Rh(C₂H₅)(CO)₂ adsorbed on the Rh(111) surface by rev-vdW-DF2 -> nearest-neighbour distance from adsorbate Rh to surface Rh 2.56 Å, minimum adsorbate–surface C–Rh distance 1.98 Å, max. Rh-C bond length (adsorbate) 2.38 Å, C–C bond distance in the adsorbate 1.49 Å, d(Rh–H) in the adsorbate 1.92 Å, d(C–H) in the adsorbate 1.17 Å